Calculated properties

| crystal | space group | system | method | result |
|---|---|---|---|---|
| O5 Pb2 Sn1 Zn1 | P3m1 | -0.8% (0001) biaxial strain | rev-vdW-DF2 | mean atomic volume 15.9 Å³/atom |
| Hf1 O4 Zr1 | Cmmm | - | GW (G0W0@LDA) | calculated energy band gap 5.44 eV |
| Al1 Ga1 Sb2 | R3m | - | HSE06@PBE | calculated energy band gap 0.62 eV |
| gamma-PtBi₂ | - | - | PBE | heat of formation -0.19 eV atom⁻¹ |
| Ge2 N2 O1 | Cmc2₁ | under biaxial strain of -3.6% in the (100) plane, other dimensions fixed | HSE06@PBE | calculated smallest direct gap 4.435 eV |
| Ge1 O6 Zr2 | P3̄m1 | - | SevenNet-0 (machine-learned potential) | elastic stiffness constant C44 151.2 GPa |
| Co3 Fe2 Ni3 | Pmc2₁ | - | PBEsol | a 3.504 angstrom; unit-cell parameter b 9.817 angstrom; unit-cell edge length c 4.906 angstrom; density 9.141 g/cm3; mean nearest-neighbour distance 2.447 angstrom; minimum distance from Co to its nearest neighbors 2.442 angstrom |
| M'-LuTaO₄ | - | +0.5% axial strain in the [010] direction | AM05 | orientationally averaged effective hole mass (harmonic average) 2.027 m_0 |